CrB-type ScSi by r²SCAN => near-Fermi-level density of states (DOS, window half-width ≈ 0.2 eV) 0.482 states/eV per atom, average Fermi velocity 4.627 10⁵ m/s, isotropically averaged Drude plasma energy 4.006 eV, direction-averaged ρλ 15.08 10⁻¹⁶ Ω m²
ZrTi3N4 (Cmmm) by GGA-PBEsol => crystal density 6.064 g cm⁻³, average nearest-neighbour interatomic distance 2.125 angstrom, cell length a 6.079 angstrom, cell length b 8.605 angstrom, cell length c 3.045 angstrom, Zr-site bond length averaged over the 6 nearest neighbours 2.206 angstrom
AlNi (P-6m2) by GGA-PBEsol => compression modulus 157 GPa; vs expt.: AlNi (Pm-3m): bulk modulus = 166 GPa
TiSiC2 (R3m), ε_biax = +2% in the (0001) plane by GGA-PBEsol => cell length a 3.237 angstrom, cell length c 15.83 angstrom, crystal density 3.468 g cm⁻³, average nearest-neighbour interatomic distance 1.942 angstrom, minimum first-shell coordination distance d_min of C 1.903 angstrom, d_max from C to its first coordination shell 2.063 angstrom